Computed values

Calculations on the band of the rock of CH3 bonded to N (mixed with the antisymmetric N-C stretch of CH3 bonded to N; the 2nd highest in wavenumber of 3 such; one mode per cell) at the reacting site before the step O-Hf(C5H5)(NMe2)(OH)* + H2O → O-Hf(C5H5)(OH)2* + HNMe2 (earlier: HfCp(NMe2)3 binds at O-H and loses NMe2 as HNMe2, then H2O replaces the grafted group's NMe2 with OH, releasing HNMe2) on (101)-oriented alpha-cristobalite SiO₂ with 4.9 Q3 Si-OH surface sites per nm² (computational cell 1.6 nm² in area) with rev-vdW-DF2 (remark: such values missed their lab check in r2SCAN+rVV10) yield a vibrational frequency in the harmonic approximation of 1126 cm-1.